Calculations on B_Al-Ge_Al in AlN (aluminum nitride) (q = 0, S = 1/2, approximately C1 symmetry) with DD-PBE0 on HSE06 geometries (remark: this charge is never the stable one) yield a net spin on all the Al atoms of 0.14 electrons, a net spin on all the B atoms of 0.02 electrons, a net spin on all the Ge atoms of 0.29 electrons and a net spin on all the N atoms of 0.55 electrons.
With PBEsol on HSE06 geometries, we obtain for Ta_i in alpha-Al2O3 (q = 0, S = 1/2, approximately C1 symmetry) a net spin on all the Al atoms of 0.09 electrons, a net spin on all the O atoms of 0.28 electrons and a net spin on all the Ta atoms of 0.63 electrons.